We ran PBE on substitutional Sb on the Ti site (site 1 of 2) in LaTi2TaO8 in I-4m2, tetragonal (1 of 6 replaced) and found that its a-axis lattice constant is 7.121 Å, its cell parameter along the c axis is 6.469 Å, its doped-site bond distance d_avg, averaged over the 4 nearest neighbours is 1.985 Å and its ΔV/V (per-atom volumes) is 1.998 %.
When ScTaGa2Si2 in C2, monoclinic is calculated with PBE, the a-axis lattice constant is 5.073 Å, the unit cell dimension b is 8.677 Å, the cell parameter along the c axis is 5.153 Å, the density is 7.004 g/cc, the ⟨dNN⟩ is 2.685 Å and the lattice parameter β (conventional cell) is 118.2 °.
When ordered Hf0.5Zr0.5O2 in C2/m, monoclinic is calculated with PBE, the a-axis lattice constant is 11.44 Å, the unit cell dimension b is 4.025 Å, the cell parameter along the c axis is 8.050 Å and the lattice parameter β (conventional cell) is 110.6 °.
When substitutional Ga on the Ge site in SiGe2N4 in I-42d, tetragonal (1 of 8 replaced) is calculated with r2SCAN, the a-axis lattice constant is 6.752 Å, the cell parameter along the c axis is 6.617 Å, the doped-site bond distance d_avg, averaged over the 4 nearest neighbours is 1.913 Å and the ΔV/V (per-atom volumes) is 0.842 %.
Measurements on SnO2 (P42/mnm) find a = 4.737, c = 3.186 Å (rutile, low temperature) and a density of 6.99 g/cm³ (cassiterite, pure material). We ran PBE on rutile SnO2 in P42/mnm and found that its a-axis lattice constant is 4.816 Å, its cell parameter along the c axis is 3.230 Å, its density is 6.680 g/cc, its ⟨dNN⟩ is 2.084 Å and its closest atom–atom distance is 2.084 Å.
When substitutional vanadium on the Ti site in TiO2-II in Pbcn, orthorhombic (1 of 8 replaced) is calculated with r2SCAN, the a-axis lattice constant is 4.540 Å, the unit cell dimension b is 5.502 Å, the cell parameter along the c axis is 4.912 Å, the doped-site bond distance d_avg, averaged over the 6 nearest neighbours is 1.947 Å and the ΔV/V (per-atom volumes) is -0.375 %.
When substitutional Ta on the W site in RuWO5 in Pmma, orthorhombic (1 of 4 replaced) is calculated with r2SCAN, the a-axis lattice constant is 6.906 Å, the unit cell dimension b is 3.741 Å, the cell parameter along the c axis is 6.236 Å, the doped-site bond distance d_avg, averaged over the 5 nearest neighbours is 1.950 Å and the ΔV/V (per-atom volumes) is 0.667 %.
When substitutional S on the I site in CaH12O6I2 in P321, trigonal (1 of 4 replaced) is calculated with PBEsol, the a-axis lattice constant is 8.304 Å, the cell parameter along the c axis is 3.928 Å, the doped-site bond distance d_avg, averaged over the 6 nearest neighbours is 2.347 Å and the ΔV/V (per-atom volumes) is -4.285 %.
We ran PBEsol on ordered KBeAs0.5P0.5 in P-6m2, hexagonal and found that its a-axis lattice constant is 3.797 Å and its cell parameter along the c axis is 10.26 Å.
We ran PBE on Si3C in P3m1, trigonal and found that its a-axis lattice constant is 3.416 Å, its cell parameter along the c axis is 5.909 Å, its density is 2.677 g/cc, its ⟨dNN⟩ is 2.037 Å and its closest atom–atom distance is 1.930 Å.
When Nb2Cr2CN in P4mm, tetragonal is calculated with PBEsol, the a-axis lattice constant is 3.035 Å and the cell parameter along the c axis is 7.222 Å.
We ran PBE on ordered Cd0.25Zn0.75O in R3m, rhombohedral and found that its a-axis lattice constant is 3.334 Å and its cell parameter along the c axis is 33.34 Å.
We ran PBEsol on Zn substituting for Co in CoNi2Al3 in P-3m1 (1 in 6) and found that its a-axis lattice constant is 4.050 Å, its cell parameter along the c axis is 4.965 Å, its doped-site bond distance d_avg, averaged over the 8 nearest neighbours is 2.567 Å and its ΔV/V (per-atom volumes) is 1.382 %.
In experiments on SbTe (P-3m1), a = 4.26, c = 23.9 Å (BiSe type). When SbTe in P-3m1 is calculated with PBE+D3(BJ), the a-axis lattice constant is 4.290 Å and the cell parameter along the c axis is 23.38 Å.
We ran PBEsol on MgZnHF3 in Cmcm, orthorhombic and found that its a-axis lattice constant is 6.618 Å, its unit cell dimension b is 6.170 Å, its cell parameter along the c axis is 6.333 Å, its density is 3.793 g/cc, its ⟨dNN⟩ is 1.855 Å and its closest atom–atom distance is 1.629 Å.
We ran PBE+D3(BJ) on WTaS2Se2 in P-6m2, hexagonal and found that its a-axis lattice constant is 3.284 Å and its cell parameter along the c axis is 12.41 Å.
When substitutional As on the Te site (site 2 of 6) in ordered Hf0.5Zr0.5Se0.5Te1.5 in P3m1, trigonal (1 of 18 replaced) is calculated with PBE+D3(BJ), the a-axis lattice constant is 3.826 Å, the cell parameter along the c axis is 25.62 Å, the doped-site bond distance d_avg, averaged over the 3 nearest neighbours is 2.632 Å and the ΔV/V (per-atom volumes) is -0.741 %.
We ran PBE on TiPdGe in P31m, trigonal and found that its a-axis lattice constant is 6.650 Å and its cell parameter along the c axis is 3.726 Å.
When PbSnSSe in R3m is calculated with PBE, the a-axis lattice constant is 4.264 Å and the cell parameter along the c axis is 21.33 Å.
When substitutional Ge on the Bi site in CuAu-type NaBi (dopant: Ge, 6.25%) is calculated with PBE, the a-axis lattice constant is 3.447 Å, the cell parameter along the c axis is 4.876 Å, the doped-site bond distance d_avg, averaged over the 12 nearest neighbours is 3.415 Å and the ΔV/V (per-atom volumes) is -0.488 %.
We ran PBE on Pb substituting for Nb in VNbCN in P3m1 (25% Pb) and found that its a-axis lattice constant is 2.991 Å, its cell parameter along the c axis is 5.411 Å, its doped-site bond distance d_avg, averaged over the 6 nearest neighbours is 2.368 Å and its ΔV/V (per-atom volumes) is 5.558 %.
When substitutional Sb on the Zn site in InGaZnO4 in R3m, rhombohedral (1 of 4 replaced) is calculated with PBE, the a-axis lattice constant is 3.393 Å, the cell parameter along the c axis is 26.89 Å, the doped-site bond distance d_avg, averaged over the 4 nearest neighbours is 2.208 Å and the ΔV/V (per-atom volumes) is 4.835 %.
We ran PBE on substitutional Pd on the Ni site (6-fold site) in AuBe5-type ZrNi5 (dopant: Pd, 20%) and found that its a-axis lattice constant is 6.875 Å, its doped-site bond distance d_avg, averaged over the 6 nearest neighbours is 2.471 Å and its ΔV/V (per-atom volumes) is 7.667 %.
We ran r2SCAN on substitutional Mo on the Ti site in TiHfCN in I-4m2, tetragonal (1 of 8 replaced) and found that its a-axis lattice constant is 4.447 Å, its cell parameter along the c axis is 8.927 Å, its doped-site bond distance d_avg, averaged over the 6 nearest neighbours is 2.270 Å and its ΔV/V (per-atom volumes) is 0.069 %.
When substitutional P on the Se site in Bi2O2Se in I4/mmm, tetragonal (1 of 5 replaced) is calculated with PBE, the a-axis lattice constant is 3.912 Å, the cell parameter along the c axis is 12.48 Å, the doped-site bond distance d_avg, averaged over the 20 nearest neighbours is 3.568 Å and the ΔV/V (per-atom volumes) is -0.163 %.
We ran PBE on Ti5SnN6 in C2/m, monoclinic and found that its a-axis lattice constant is 15.86 Å, its unit cell dimension b is 3.050 Å and its cell parameter along the c axis is 5.395 Å.
We ran PBEsol on ordered Ba0.5Sr0.5NbO3 in P4/mmm, tetragonal and found that its a-axis lattice constant is 4.044 Å and its cell parameter along the c axis is 8.085 Å.
We ran PBEsol on substitutional Mg on the Sn site in ordered Si0.5Ge0.25Sn0.25 in P3m1, trigonal (dopant: Mg, 25%) and found that its a-axis lattice constant is 3.917 Å, its cell parameter along the c axis is 6.964 Å, its doped-site bond distance d_avg, averaged over the 4 nearest neighbours is 2.562 Å and its ΔV/V (per-atom volumes) is -2.901 %.
When Ir2PtPdSi4 in Pm is calculated with PBEsol, the a-axis lattice constant is 5.438 Å, the unit cell dimension b is 3.520 Å, the cell parameter along the c axis is 6.033 Å, the density is 11.48 g/cc, the ⟨dNN⟩ is 2.408 Å and the average nearest-neighbor distance around Pd (CN = 10) is 2.664 Å.
When Ge substituting for Pt in LiPtF6 in R-3 (1 in 4) is calculated with PBE, the a-axis lattice constant is 5.147 Å, the cell parameter along the c axis is 13.60 Å, the doped-site bond distance d_avg, averaged over the 6 nearest neighbours is 1.839 Å and the ΔV/V (per-atom volumes) is -1.783 %.
When Sb substituting for Ge in SiGe in Imm2 (1 in 16) is calculated with PBE, the a-axis lattice constant is 3.976 Å, the unit cell dimension b is 6.906 Å, the cell parameter along the c axis is 6.920 Å, the doped-site bond distance d_avg, averaged over the 4 nearest neighbours is 2.632 Å and the ΔV/V (per-atom volumes) is 1.659 %.
We ran PBEsol on TiCo2Al in P4/mmm, tetragonal and found that its a-axis lattice constant is 2.923 Å and its cell parameter along the c axis is 5.602 Å.